Computed values

- monoclinic Zn₂Ag₂Au₃ in C2/m, Al_Zn, 1 in every 8 substituted: HSE06 density of states within about 0.4 eV of the Fermi level 0.213 states/eV per atom
- monoclinic Pt₂HfS₂Se₄ in C2/m, 2D form, number of layers: 1: rev-vdW-DF2 ionization energy 5.52 eV
- cubic BiNiIn in F4̄3m: r2SCAN density of states within about 0.2 eV of the Fermi level 0.394 states/eV per atom, mean Fermi velocity 7.799 10⁵ m/s
- monoclinic In₄Au₄TeSe₇ in Pm: HSE06 density 6.569 g/cm³, mean distance to the nearest neighbour 2.489 Å, lattice constant a 8.047 Å, lattice constant b 8.396 Å, lattice constant c 8.141 Å, β of the conventional cell 117.6 °
- rock-salt SnSe in Fm-3m, Cr substituting for Sn, 1 in 16: HSE06 (remark: doubtful: the moment doesn't fit the electron count, so bands are partly filled on this k-mesh) calculated gap between filled and empty levels 0.000 eV, net spin moment of the cell 4.5 μB, largest spin moment on one atom 4.138 μB
- tetragonal PdKCsH₂ in I4mm, (1 1 0) facet, 6.0 Å thick film: LDA ionization energy 2.83 eV
- monoclinic Zn₄HgS₄Te in Cm: Stillinger-Weber (force field) volume 22.4 Å³/atom
- GaPTe2Se2 in P1: MACE-MPA-0 (machine-learned potential) volume 31.5 Å³/atom